DFT results

Compound, Case, Theory, Remark, "log10 of the reverse rate coefficient in s⁻¹ per surface site at 300 °C, for unit coverages of the reacting species"
Langmuir–Hinshelwood step Si2H6* + F* → SiH3SiH2* + HF* on the (110) surface of Mo precovered with 10.7 F per nm², in-plane cell area 1.12 nm², harmonic transition-state theory on r2SCAN+rVV10//rev-vdW-DF2, "the same calculation in rev-vdW-DF2 missed its lab check on clean surfaces' barriers; an adsorbed state may be short-lived; the layer rearranges into a higher form than its reference, and a lower one may exist; the layer has a lower arrangement that the search missed", -2.3